According to HSE06, PdInO2 in R-3m has a lowest optical phonon at the zone centre (negative if imaginary) of 129.2 cm⁻¹.
According to LDA, Mg₂Sc₂Cu in I4/mmm, #139 (remark: doubtful: it includes the strain energy of another functional's geometry) has an energy of formation of -0.11 eV/atom.
According to PET-OMat-S (machine-learned potential), BaAl₂TiO₆ in R3̄, #148 has a shear modulus (Hill average) of 81.30 GPa, a Young's modulus (Hill average) of 195.3 GPa, an elastic constant C11 of 268.8 GPa, an elastic constant C12 of 65.44 GPa, an elastic constant C13 of 36.80 GPa and an elastic constant C33 of 185.8 GPa.
According to HISS, Hg₃ZnSe₄ in Amm2, #38 (under 2 GPa) has a theoretical band gap of 0.74 eV.
According to HSE06, WPt₂ in I4/mmm, #139 (same cell size and shape as TaPt₂) has a lowest optical phonon at the zone centre (negative if imaginary) of 15.12 cm⁻¹.
At the PBEsol level, BaCdOTe in P63mc shows a volume of 27.4 Å³/atom.
According to HSE06, Ir2CoNi in I-4m2 (remark: doubtful: a missing or small moment may come from starting with too little spin, or none; without LO-TO splitting) has a top optical phonon of 266 cm-1.
According to SevenNet-l3i5 (machine-learned potential), Ba₂HfSe₄ in I4/mmm, #139 has an elastic constant C44 of 11.55 GPa, a Poisson's ratio (Hill average) of 0.330, a longitudinal speed of sound in a polycrystal of 3.564 km/s, a transverse speed of sound in a polycrystal of 1.794 km/s and an elastic Debye temperature of 189.2 K.
At the PBEsol level, YLu₃Sb₂Te₂ in Cm, #8 shows a volume of 27.2 Å³/atom.
According to PBEsol, Ta4WMoCu2 in Amm2 has a density of states within about 0.2 eV of the Fermi level of 0.751 states/eV per atom, a shear modulus (Hill average) of 76.81 GPa, a Young's modulus (Hill average) of 206.5 GPa, a Poisson's ratio (Hill average) of 0.344, a longitudinal speed of sound in a polycrystal of 4.643 km/s and a transverse speed of sound in a polycrystal of 2.261 km/s.
At the N12 level, GaAl₃N₃As in P3m1, #156 (remark: without LO-TO splitting) shows a top optical phonon of 722 cm-1.
According to r2SCAN, ZnGa2SiN4 in I-42m (on the lattice of ZnGa2GeN4) (remark: without LO-TO splitting) has a top optical phonon of 765 cm-1.
At the HSE06 level, Mg₃ZnSn₂O₈ in R3̄m, #166 shows a theoretical band gap of 3.09 eV.
At the OFR2 level, VNi₅ in C2/m, #12 (+1% uniaxial strain parallel to [001]) shows a density of states within about 0.2 eV of the Fermi level of 1.038 states/eV per atom.
At the LDA level, Cu₂MnSiS₃Te in Cm, #8 (remark: not the ground state) shows a largest spin moment on one atom of 4.452 μB.
At the LAK level, MgZnS₂ in Pmc2₁, #26 shows a theoretical band gap of 3.76 eV.
At the HSE06 level, Ba2Ag2AsBi in P-6m2 shows a volume of 30.8 Å³/atom.
At the rSCAN level, CuGaSn in F4̄3m, #216 (same cell size and shape as NiGaSn) shows a density of states within about 0.2 eV of the Fermi level of 0.296 states/eV per atom and a mean Fermi velocity of 11.90 10⁵ m/s.
According to HSE12, ZrAuAl in F4̄3m, #216 ((001) biaxial strain, ε_∥ = +2%, ε_⊥ = 0) has a theoretical band gap of 0.91 eV.
At the SOGGA11 level, Ti₄InGeN₂ in P6̄m2, #187 shows a density of states within about 0.2 eV of the Fermi level of 0.636 states/eV per atom.
According to r2SCAN, GaB₃Sb₂As₂ in Cm, #8 (+1% uniaxial strain parallel to [010]) (remark: doubtful: differences from other cells or methods may come from unequal k-meshes, smearings or other settings; without LO-TO splitting) has a top optical phonon of 622 cm-1.
At the r2SCAN level, MgNiCuZn in F4̄3m, #216 shows a density of states within about 0.2 eV of the Fermi level of 0.401 states/eV per atom and a mean Fermi velocity of 8.122 10⁵ m/s.
At the PBEsol level, Rh₅CuAl₄ in P4/mmm, #123 shows an elastic constant C33 of 326.8 GPa, an elastic constant C44 of 121.0 GPa, a Poisson's ratio (Hill average) of 0.283, a longitudinal speed of sound in a polycrystal of 6.375 km/s, a transverse speed of sound in a polycrystal of 3.505 km/s and an elastic Debye temperature of 494.6 K.
At the HSE12s level, PtNi3 in R-3m (remark: doubtful: the cell isn't fully relaxed) shows a net moment of 0.83 μB/atom. Measurements on Ni0.75Pt0.25 (alloy) find a saturation moment per atom of 0.44 μB.
At the N12 level, rock salt stannous telluride (+2% equibiaxial strain in (111)) shows an energy relative to the unstrained cell of 4.713 meV/atom and a mean in-plane stress, positive in tension of 1.237 GPa.
At the HSE06 level, Y₂Au₂In in Cmmm, #65 shows a bulk modulus of 75 GPa.
According to PBEsol, Rb₃InH₆ in Fm3̄m, #225 (remark: without LO-TO splitting) has a top optical phonon of 1452 cm-1.
At the PET-OMat-S (machine-learned potential) level, Sr₂AuZn in R3m, #160 shows an energy of formation of -0.49 eV/atom.
At the PBEsol level, SrCaCd₂Sn₂ in P3m1, #156 (same cell size and shape as SrCaZn₂Sn₂) shows a density of states within about 0.2 eV of the Fermi level of 0.092 states/eV per atom.
According to PBEsol, Al7AsSb6 in R3m has a volume of 28.2 Å³/atom.
According to PET-OMat-S (machine-learned potential), CuZn2Al in I-4m2 has an energy of formation of -0.04 eV/atom.
According to r2SCAN, SrHe₂TiF₆ in Fm3̄m, #225 (same cell size and shape as CaHe₂TiF₆) has a mean distance to the nearest neighbour of 2.100 Å and a mean distance from the Sr site to its 6 nearest neighbours of 2.288 Å.